DFT results

With r2SCAN+rVV10, we obtain for Zr(NMe2)4 adsorbed on bare Cu(111) (molecularly adsorbed at 0.67 per nm²) a d_min(Zr_ads-Cu_surf) of 3.04 Å, a d_min(N_ads-Cu_surf) of 2.15 Å, a largest change in Zr-N bond length on adsorption of 0.100 Å and a largest change in C-N bond length on adsorption of 0.022 Å.